MgCd2SeTe2 (No. 156), neutral tellurium vacancy (V_Te) (next to 4 Cd), vs. pure elements, 24 atoms/cell / PET-OMat-S+D3(BJ) (machine-learned potential) / formation enthalpy 2.38 eV
Re3MoO12 (No. 123), neutral molybdenum on the rhenium site (Mo_Re) (site 2 of 2), vs. pure elements, 32 atoms/cell / r2SCAN+rVV10 (remark: doubtful: it includes the strain energy of another functional's geometry) / formation enthalpy -1.68 eV
ZnCd5Te6 (P31m), neutral Te vacancy (site 1 of 3), 36-atom cell, from the pure elements / PET-OMat-S (machine-learned potential) / formation enthalpy 2.48 eV
ScGaN2 (No. 156), neutral lithium interstitial (Li_i), vs. pure elements, 36 atoms/cell / DFT-PBEsol / formation enthalpy 1.20 eV
MoReS2Te2 (Imm2), neutral S vacancy (next to 1 Mo and 2 Re), 24-atom cell, from the pure elements / DFT-PBE / formation enthalpy 3.64 eV
MoSi3C4 (No. 156), neutral copper interstitial (Cu_i), vs. pure elements, 32 atoms/cell / PW91 (remark: doubtful: it includes the strain energy of another functional's geometry) / formation enthalpy 3.10 eV
ThRu3B2 (No. 191), neutral ruthenium on the boron site (Ru_B), vs. pure elements, 36 atoms/cell / DFT-PBEsol / formation enthalpy 4.22 eV
GaB5As6 (Pmm2), neutral B-on-As antisite (site 3 of 4), 24-atom cell, from the pure elements / PET-OMat-S (machine-learned potential) / formation enthalpy 2.30 eV
InAlN2 (No. 156), neutral nitrogen vacancy (V_N) (site 5 of 6), vs. pure elements, 36 atoms/cell / DFT-PBE / formation enthalpy 1.53 eV
Th2AlH4 (No. 140), neutral aluminum vacancy (V_Al), vs. pure elements, 42 atoms/cell / MACE-MPA-0 (machine-learned potential) / formation enthalpy 1.39 eV
Ti4C3N (No. 166), neutral nitrogen on the carbon site (N_C) (site 1 of 2), vs. pure elements, 32 atoms/cell / DFT-PBE / formation enthalpy -1.73 eV
NiAs-type platinum monobismuthide, neutral platinum on the bismuth site (Pt_Bi), Pt-rich environment, 32 atoms per supercell / PET-OMat-S (machine-learned potential) / formation enthalpy 0.87 eV
InGa3Al2Sb6 (No. 156), neutral gallium vacancy (V_Ga) (site 2 of 3), vs. pure elements, 36 atoms/cell / DFT-PBE (remark: doubtful: it includes the strain energy of another functional's geometry) / formation enthalpy 1.73 eV
CaZrNb2O8 (No. 5), neutral niobium vacancy (V_Nb) (site 1 of 2), vs. pure elements, 24 atoms/cell / MS2 (remark: doubtful: it includes the strain energy of another functional's geometry) / formation enthalpy 14.45 eV
TiNb2TaC4 (No. 10), neutral titanium on the tantalum site (Ti_Ta), vs. pure elements, 32 atoms/cell / DFT-PBEsol / formation enthalpy -0.55 eV
TiHfCN (No. 160), neutral nitrogen on the carbon site (N_C), vs. pure elements, 28 atoms/cell / PET-OMat-S (machine-learned potential) / formation enthalpy -1.66 eV
boron nitride (No. 187), neutral nitrogen vacancy (V_N) (site 2 of 2), N-rich environment, 36 atoms per supercell / rev-vdW-DF2 / formation enthalpy 8.05 eV
hafnium(IV) sulfide (No. 186), neutral hydrogen interstitial (H_i), Hf-rich environment, 24 atoms per supercell / PET-OMat-S (machine-learned potential) (remark: doubtful: it includes the strain energy of another functional's geometry) / formation enthalpy 0.73 eV
Ti2AlN MAX phase, neutral aluminum on the titanium site (Al_Ti), vs. pure elements, 32 atoms/cell / MACE-MPA-0 (machine-learned potential) / formation enthalpy 1.66 eV
Pd2Au (No. 71), neutral gold vacancy (V_Au), Au-rich environment, 27 atoms per supercell / DFT-PBEsol / formation enthalpy 1.70 eV
beta-ruthenium tetraphosphide, neutral phosphorus vacancy (V_P) (site 6 of 6), P-rich environment, 30 atoms per supercell / DFT-PBE / formation enthalpy 3.37 eV
tetratantalum hafnium pentacarbide (No. 71), neutral tantalum vacancy (V_Ta) (site 1 of 2), vs. pure elements, 30 atoms/cell / DFT-PBE / formation enthalpy 4.38 eV
Ta4C3 (No. 160), neutral carbon vacancy (V_C) (site 1 of 3), C-rich environment, 28 atoms per supercell / DFT-PBE / formation enthalpy 1.97 eV
ZrSiC2 (No. 26), neutral silicon vacancy (V_Si), vs. pure elements, 32 atoms/cell / PET-OMat-S (machine-learned potential) / formation enthalpy 4.01 eV
WVS4 (No. 187), neutral sulfur vacancy (Vac_S) (next to 3 W), vs. pure elements, 24 atoms/cell / DFT (LDA) (remark: doubtful: it includes the strain energy of another functional's geometry) / formation enthalpy 3.90 eV
Si4GeC3 (No. 215), neutral carbon on the silicon site (C_Si), vs. pure elements, 32 atoms/cell / PET-OMAD-S (machine-learned potential) / formation enthalpy 3.13 eV
CdZn5 (No. 187), neutral zinc vacancy (V_Zn) (site 2 of 3), Cd-rich environment, 24 atoms per supercell / PET-OMAD-S (machine-learned potential) / formation enthalpy 0.32 eV
cristobalite-type boron orthophosphate, neutral boron vacancy (V_B), vs. pure elements, 48 atoms/cell / MACE-MPA-0+D3(BJ) (machine-learned potential) / formation enthalpy 10.87 eV
CaBe2Ge2 (P4/nmm), neutral Ge-on-Be antisite (5-fold site), 30-atom cell, from the pure elements / DFT (LDA) (remark: doubtful: it includes the strain energy of another functional's geometry) / formation enthalpy 0.88 eV
Zn4SSeTe2 (No. 111), neutral sulfur self-interstitial (S_i), vs. pure elements, 32 atoms/cell / r2SCAN+rVV10 (remark: doubtful: it includes the strain energy of another functional's geometry) / formation enthalpy 0.76 eV
TaWMo3P5 (P3m1), neutral Mo-on-P antisite (site 4 of 5), 30-atom cell, from the pure elements / MACE-MPA-0 (machine-learned potential) / formation enthalpy 3.79 eV
Sn2SSe2Te (No. 156), neutral sulfur vacancy (V_S), vs. pure elements, 24 atoms/cell / PET-OMAD-S (machine-learned potential) (remark: doubtful: it includes the strain energy of another functional's geometry) / formation enthalpy 0.75 eV